{"formula": "clean ZnO(10-10) (wurtzite)", "case": "reaction AlMe2(OiPr) → AlMe(OiPr)* + Me* (dissociative adsorption), 1.34 nm² cell", "xc": "HSE06-D3(BJ)//r2SCAN+rVV10", "remark": "not checked against measurements", "adsorption energy before reaction (negative if bound) [eV]": -3.31, "reaction energy (from the separated reactants to the product) [eV]": -3.59}
{"formula": "the reaction CHCHCCHCHCHCO* → CHCHCHCCHCH* + CO* on Rh(100)", "xc": "optB88-vdW//rev-vdW-DF2", "remark": "the same calculation in rev-vdW-DF2 missed its lab check", "activation barrier from the adsorbed reactant [eV]": 0.86}
{"formula": "O interstitial near the amorphous HfO₂/amorphous SiO₂ interface", "case": "1.3 Å into the amorphous HfO2 from interface 1, bonded to 3 Hf at charge +1, bonded to 1 Hf + 1 Si at charge -2", "xc": "HSE", "remark": "one site in one model; the glass itself may hold the carrier; the defect moves or rebonds away from this site; this method missed its lab check", "vertical level above valence band of amorphous HfO2 (charge +1 to 0) [eV]": 1.99, "relaxation energy after the vertical transition (charge +1 to 0) [eV]": 1.66, "mass-weighted displacement ΔQ between the charge states (+1/0) [amu^½ Å]": 6.4}
{"formula": "(Ba, Zr) co-substituted perovskite SrTiO₃ (1 Ba on Sr sites and 1 Zr on Ti sites per 8 formula units)", "case": "one quasi-random cell, stress-free, space group R3, pseudocubic axes a ≤ b ≤ c, single domain at 0 K and fixed strain", "xc": "LDA", "remark": "the same calculation in r2SCAN+rVV10 missed its lab check; the cell is polar, so this may be a frozen ferroelectric's response; omits the quantum motion that keeps real SrTiO3 non-polar", "mean static permittivity": 104, "static permittivity along a": 104, "static permittivity along b": 104, "static permittivity along c": 104}
{"formula": "RuAl (CsCl structure) Σ3 (111)[1-10] STGB containing Ta substituted for Al", "case": "1.62 solute atoms per nm²", "xc": "PBEsol + Landauer transport", "remark": "the same calculation in r2SCAN missed its lab check on pure metals' clean boundaries; the solute hardly binds there; the solute's site lies off the boundary plane; may not be converged", "specific resistance added to the clean boundary's [fΩ m²]": -0.12, "specific resistance [fΩ m²]": 1.37, "mean electron reflection probability [%]": 65.5, "Landauer conductance per area [×10¹⁵ S/m²]": 0.4774}
{"formula": "HfSi(210) surface step from SiH₄* + F* to SiH₃* + HF* (reaction on the Si-terminated slab, bulk cell b < c < a)", "xc": "rev-vdW-DF2", "remark": "this method missed its lab check", "activation barrier from the separately adsorbed reactants [eV]": 1.71}
{"formula": "bare NiSi(010), in the setting Pnma, whose b is the shortest axis", "case": "surface Si atom (bonded to 4 Ni and Si, and to N of the adsorbate; 0.1 Å above the adsorbate-free surface's top heavy atom) beside intact adsorbed SiH2(NHtBu)2, coverage 0.44 per nm²", "xc": "RPBE ΔSCF on r2SCAN+rVV10 geometries", "remark": "its lab check passed, but had no case like this; the thin slab distorts; the surface is metastable, as it has a lower form", "core-level Si 2p3/2 binding energy (from the Fermi level, calibrated to one measured line) [eV]": 99.98, "core-level Si 2p3/2 binding-energy shift (relative to the substrate's own line) [eV]": 0.31}
{"formula": "β-Si3N4(0001) with 6.0 NH2 and 6.0 NH per nm²", "case": "C atom (in a molecule with no bond to the surface; bonded to 3 H and O) of intact adsorbed Hf(MeCp)2Me(OMe), coverage 0.67 per nm²", "xc": "HSE06 ΔSCF on r2SCAN+rVV10 geometries", "remark": "not checked against measurements", "core-level C 1s binding-energy shift (relative to C bonded to 3 H and O in gaseous Hf(MeCp)2Me(OMe)) [eV]": -1.33}
{"formula": "tetragonal strontium titanate", "case": "Al replacing Ti adjacent to F replacing O, charge +1, spin 1/2, on the O site with 4 Sr and 2 Ti at a mean 2.49 Å, about C1 symmetry, nucleus: Sr with 11 O at 2.68 to 2.82 Å and 1 F at 2.94 Å, 2.72 Å from the atom with the most spin", "xc": "HSE", "remark": "some of the distortion may be the host's own; the isotropic part lacks core polarization", "principal ⁸⁷Sr hyperfine value (smallest in size) [MHz]": 4.89, "principal ⁸⁷Sr hyperfine value (middle in size) [MHz]": 5.42, "principal ⁸⁷Sr hyperfine value (largest in size) [MHz]": 6.28}
{"formula": "hydroxylated monoclinic HfO2(001), with 7.6 bridging OH per nm²", "case": "Ta atom (in C8H24N4Ta; bonded to 4 N, and to 3 O of the surface) of the adsorbed product of the step O-H* + Ta(NMe2)5 → O-Ta(NMe2)4* + HNMe2, coverage 0.95 per nm²", "xc": "r2SCAN+rVV10", "remark": "the product may have lower forms", "shortest bond length Ta-N [Å]": 2.03, "longest bond length Ta-N [Å]": 2.36, "shortest bond length Ta-O (to the surface) [Å]": 2.05, "longest bond length Ta-O (to the surface) [Å]": 2.37, "height above the adsorbate-free surface's top heavy atom [Å]": 1.2}
{"formula": "amorphous In-Ga oxide (In:Ga = 1:2)", "case": "O atom (neighbours Ga at 1.79 Å (which has 4 O), Ga at 1.87 Å (4 O), Ga at 2.08 Å (5 O)), defect-free, quenched sample 4, 1 eV broadening, energy scale calibrated to ZnO's measured peak", "xc": "r2SCAN with half a core hole", "remark": "such values missed their lab check; a learned potential made the glass", "onset of the O K-edge absorption (where the cross-section reaches 0.25 Mb) [eV]": 532.64, "centroid of the O K-edge absorption (over 528 to 548 eV) [eV]": 539.61, "peak energy of the O K-edge absorption (1st of 3 peaks) [eV]": 536.1, "peak energy of the O K-edge absorption (2nd of 3 peaks) [eV]": 540.1, "peak energy of the O K-edge absorption (3rd of 3 peaks) [eV]": 544.0}
{"formula": "rutile germanium dioxide", "sg": "P4₂/mnm", "case": "C replacing O, charge -1, 1 unpaired electron, no free-carrier scattering, averaged over directions", "xc": "PBEsol (partly with r2SCAN force constants) + T-matrix and Boltzmann transport", "remark": "the same calculation in r2SCAN missed its lab check on dopants that give free carriers; the defect's scattering is probably a little low; leaves out scattering by the defect's spin or reorientation", "lattice thermal conductivity at 300 K (1e17 defects/cm³) [W/(m K)]": 44.9, "lattice thermal conductivity at 300 K (1e18 defects/cm³) [W/(m K)]": 44.9, "lattice thermal conductivity at 300 K (1e19 defects/cm³) [W/(m K)]": 44.5, "lattice thermal conductivity at 300 K (1e20 defects/cm³) [W/(m K)]": 41.0, "lattice thermal conductivity at 300 K (1e21 defects/cm³) [W/(m K)]": 27.6}
{"formula": "hydroxylated hexagonal La2O3(0001), with 10.0 OH per nm²", "case": "surface O atom (bonded to H and 3 La, and to Mo of the adsorbate; donating an H bond to Cl; 0.1 Å below the adsorbate-free surface's top heavy atom) beside intact adsorbed MoO2Cl2, coverage 0.83 per nm²", "xc": "r2SCAN ΔSCF on r2SCAN+rVV10 geometries", "remark": "its lab check passed, but had no case like this; one of several forms of this termination; the surface is metastable, as it has a lower form; partly dissociated, with a bond stretched by over 18%; a bond of the surface opens; a little less sure, as it converged slowly", "core-level O 1s binding energy (from the vacuum level of the adsorbate-free surface, calibrated to one measured line) [eV]": 534.54}
{"formula": "(101) surface of α-cristobalite SiO₂ with 4.9 Q³ silanols/nm²", "case": "band of the antisymmetric C-H stretch of CH3 bonded to N (the lower in wavenumber of 2 such; 4 modes per cell) at the reacting site after the step O-SiMe3* + SiH(NMe2)3 → O-SiH(NMe2)2* + SiMe3(NMe2) (earlier: SiMe3(NMe2) binds at O-H and loses NMe2 as HNMe2), 1.6 nm² cell", "xc": "GGA-PBEsol", "remark": "such values missed their lab check in r2SCAN+rVV10; the product may have lower forms", "harmonic wavenumber (intensity-weighted mean) [cm-1]": 2952}
{"formula": "amorphous InGaZnO4 with 6.9 OH per nm²", "case": "band of the Ga-O stretch of OH bonded to Ga (one mode per cell) at the reacting site before the step O-H* + Si2Cl6 → O-Si(SiCl3)Cl2* + HCl (SiCl3 = trichlorosilyl), 1.2 nm² cell", "xc": "GGA-PBEsol", "remark": "such values missed their lab check in r2SCAN+rVV10; one small patch, and a learned potential made the glass", "harmonic wavenumber [cm-1]": 669}
{"formula": "a single Co adatom on Cu(110) under 1.5% of biaxial tension", "xc": "transition-state theory on PBEsol with r2SCAN+rVV10's prefactor", "remark": "not checked against measurements; the adatom is metastable, as it's lower once it enters or rearranges the surface; the prefactor is assumed, and may be tenfold off", "rate per path of exchange with a surface atom (25 °C) [s⁻¹]": 670000, "rate per path of exchange with a surface atom (100 °C) [s⁻¹]": 1.4e+07, "rate per path of exchange with a surface atom (250 °C) [s⁻¹]": 4.5e+08, "rate per path of exchange with a surface atom (400 °C) [s⁻¹]": 3.1e+09}
{"formula": "GaN(0001) with every outermost Ga singly capped (NH₂:NH₃ = 3:1), following NH₂ → Br ligand exchange at 2.9 nm⁻²", "case": "1.05 nm² cell", "xc": "r2SCAN+rVV10", "remark": "a rebuilt layer, which a real surface needn't reach; from a provisional projection; the polar slab has an unscreened field", "mean Br-Ga ICOHP (added Br bonded to 1 Ga) [eV]": -5.61, "mean Br-Ga bond order ICOBI (added Br bonded to 1 Ga)": 0.78}
{"formula": "cubic TaC (tantalum carbide)", "sg": "Fm-3m", "case": "Ca diffusion by exchange with a vacancy, on Ta's site, paired with a vacancy of Ta", "xc": "r²SCAN", "Bader charge of Ca (in the lowest state) [e]": 1.26, "magnetic moment of Ca (in the lowest state) [μB]": 0, "relaxation volume (in the lowest state) [Å³]": 2.8, "shortest Ca-C distance (in the lowest state) [Å]": 2.32}
{"formula": "Si(100)-(2×1), with one NH2 and one H on each dimer, and every NH2 on the same side of the row", "case": "reaction N-H* + Ti(NMe2)4 → N-Ti(NMe2)3* + HNMe2 (first ligand exchange), 1.18 nm² cell", "xc": "HSE06-D3(BJ)//r2SCAN+rVV10 with a ωB97M-V cluster correction", "remark": "r2SCAN+rVV10 missed its lab check on barriers", "activation barrier (from the adsorbed state) [eV]": 0.68, "transition-state energy (relative to the separated reactants) [eV]": -0.05, "reverse barrier (from the adsorbed products) [eV]": 0.66, "overall barrier (largest rise from any state to a later one, desorption included) [eV]": 0.68}
{"formula": "amorphous In-Ga-Zn-O (In:Ga:Zn = 1:2:1)", "case": "O atom (bonded to 2 Ga and 1 Zn; 3.49 Å from the defect) at interstitial H (charge -1; as a hydroxyl; nearest metals Zn at 2.3 Å, Zn at 2.4 Å, Ga at 2.6 Å, Zn at 2.8 Å and Ga at 3.1 Å)", "xc": "HSE06 on r2SCAN geometries", "remark": "such values missed their lab check; a learned potential made the glass; metals trap two of the electrons, and in HSE06 such forms are almost never as stable as charge +1", "quadrupole coupling C_Q of ¹⁷O [MHz]": 4.26}
{"formula": "cubic Ga₇AlAs₈", "sg": "F-43m", "case": "Cu replacing Al, an ordered alloy", "xc": "HSE", "remark": "this charge state isn't settled", "distance from the Cu atom to its nearest neighbour, As (charge +1) [Å]": 2.34, "displacement of the Cu atom from the lattice site (charge +1) [Å]": 0.01}
{"formula": "amorphous Ga-Zn mixed oxide with a molar Ga-to-Zn ratio of 2:1", "case": "Ga atom (with a share of the trapped electrons; neighbours O at 1.87, 1.92 and 1.98 Å; nearest metal Ga at 2.56 Å; 1.45 Å from the defect) at an O vacancy (charge 0; the missing O was bonded to 2 Ga and 1 Zn; nearest metals Ga at 1.4 Å, Ga at 1.6 Å, Zn at 2.4 Å, Ga at 3.1 Å and Ga at 3.3 Å)", "xc": "HSE06 on r2SCAN geometries", "remark": "such values missed their lab check; a learned potential made the glass", "quadrupole coupling C_Q of ⁷¹Ga [MHz]": -14.9, "field-gradient asymmetry η": 0.49}
{"formula": "wurtzite AlN alloyed with Zn and Zr at 16.7% and 16.7% of the cation sites, respectively", "case": "(0001) film at -3% biaxial strain, one quasi-random Al32Zn8Zr8N48 cell, uniform polarization reversal through the layered hexagonal structure", "xc": "HSE06 on r2SCAN+rVV10 geometries", "calculated band gap (at the transition state) [eV]": 2.8}
{"formula": "Ta(110) + 3.3 Br nm⁻² (terrace)", "case": "etch step *TaBr + *Br → TaBr2(g) (the Ta is an adatom, and takes Br from the terrace), 1.23 nm² cell", "xc": "RPBE//r2SCAN+rVV10", "remark": "not checked against measurements; the open-shell product is less sure", "desorption energy of the gaseous product [eV]": 3.74, "desorption energy of the gaseous product (from its lowest adsorbed form found) [eV]": 4.44}
{"formula": "gaseous GeH3(SiH3)", "case": "name: (silyl)germane", "xc": "binary-encounter-Bethe (BEB) theory on G0W0 levels//ωB97X-D3(BJ)", "remark": "not checked against measurements", "electron-impact ionization rate coefficient (Maxwellian electrons, kT = 2 eV) [m³/s]": 2.4e-16, "electron-impact ionization rate coefficient (Maxwellian electrons, kT = 3 eV) [m³/s]": 2.2e-15, "electron-impact ionization rate coefficient (Maxwellian electrons, kT = 5 eV) [m³/s]": 1.5e-14, "electron-impact ionization rate coefficient (Maxwellian electrons, kT = 10 eV) [m³/s]": 7.7e-14}
{"formula": "α-alumina", "sg": "R-3c", "case": "Cl replacing O adjacent to Zn replacing Al, charge +1, spin 1/2, about C1 symmetry, nucleus: Al with 6 O at 1.85 to 1.96 Å, 1.96 Å from the atom with the most spin", "xc": "r2SCAN on HSE06 geometries", "quadrupole coupling eQVzz/h of ²⁷Al [MHz]": 4.04, "net spin on the atom (in its Voronoi cell) [electrons]": -0.005}
{"formula": "rutile TiO2", "sg": "P42/mnm", "case": "Co on Ti's site, net spin 3 μB at charge +2 and 2 μB at charge +1", "xc": "HISS", "remark": "the same atoms are lower as another defect; one charge is never the lowest (negative U); depends on the cell's size; such values missed their lab check", "effective phonon energy (charge +2, along the +2/+1 configuration coordinate) [meV]": 33, "relaxation energy (charge +1, from the geometry of charge +2) [eV]": 1.37, "Huang Rhys factor (charge +1, from the geometry of charge +2)": 34, "effective phonon energy (charge +1, along the +2/+1 configuration coordinate) [meV]": 36, "emission width at 0 K (electron capture at charge +2) [eV]": 0.53}
{"formula": "(2×1)-reconstructed Si₀.₅Ge₀.₅(100) surface with each dimer atom terminated by one hydrogen atom", "case": "etch step H2O2(g) → H2O (near the surface, with no covalent bond to it) + O (on the site's neighbour Ge and a further Ge), with the surface's Ge-Ge parted (the first reaction of H2O2 near the Si-Ge back bond of (*Ge)(*GeH)(*Si)SiH), near the site: one Ge that starts bonded to Si at 2.40, Ge at 2.43, Ge at 2.45 and Ge at 2.45 Å, 1.22 nm² cell", "xc": "r2SCAN+rVV10", "remark": "one random arrangement of the alloy", "O-O distance at the transition state (a bond that the reaction breaks) [Å]": 1.86, "lower bound on the transition state's imaginary frequency [cm-1]": 489}
{"formula": "tetragonal ZrSiO₄ (zirconium silicate)", "sg": "I4₁/amd", "case": "Al replacing Si adjacent to a missing O atom, charge +2, spin 1/2, about C1 symmetry, nucleus: O with 2 Zr at 2.18 to 2.24 Å and 1 O at 2.45 Å, with the most spin", "xc": "r2SCAN on HSE06 geometries", "quadrupole coupling eQVzz/h of ¹⁷O [MHz]": -15.6, "net spin on the atom (in its Voronoi cell) [electrons]": 0.906}
{"formula": "amorphous Ga2O3", "case": "Ga atom (bonded to 5 O at 1.86 to 2.01 Å), defect-free, quenched sample 5", "xc": "r²SCAN", "remark": "such values missed their lab check; a learned potential made the glass", "quadrupole coupling C_Q of ⁷¹Ga [MHz]": 17.6, "field-gradient asymmetry η": 0.83}
{"formula": "freestanding graphene", "case": "one impact of a neutral 25 eV Ar atom, incident along the normal, aimed at a point 0.1 Å from the highest C atom, on a line that passes 0.10 Å from C at the top and 1.36 Å from C at the top, slab at 0 K", "xc": "r2SCAN molecular dynamics", "remark": "not checked against measurements; one trajectory, not a mean", "number of the slab's bonds left broken": 0.00}
{"formula": "amorphous In-Ga-Zn-O (In:Ga:Zn = 4:1:1)", "case": "Zn atom (bonded to 4 O; 2.96 Å from the defect) at an O vacancy (charge +2; the missing O was bonded to 2 In and 1 Ga; nearest metals Ga at 2.2 Å, In at 2.3 Å, In at 2.4 Å, Zn at 3.0 Å and In at 3.0 Å)", "xc": "r²SCAN", "remark": "not checked against measurements; a learned potential made the glass; includes a lasting rearrangement of the glass; without the cell's charged background, about 0.2 eV higher per unit of positive charge; with the core hole its sign may differ", "initial-state Zn 1s binding-energy shift (relative to its element's mean in the defect-free film) [eV]": 0.33, "initial-state Zn 1s binding-energy shift (relative to the same atom without the defect) [eV]": 0.05}